HSE06 run on K3B6O10Br in R3m finished: calculated VBM–CBM gap = 6.65 eV
HSE06 run on BaSn₂IF₅ in Pmma, orthorhombic finished: calculated VBM–CBM gap = 3.39 eV
HSE06 run on Pb₂OF₂ in P4₂/nmc, tetragonal finished: calculated VBM–CBM gap = 3.84 eV
HSE06 run on K₂Ti₂Sn₂O₇ in P-3m1, trigonal finished: calculated VBM–CBM gap = 3.21 eV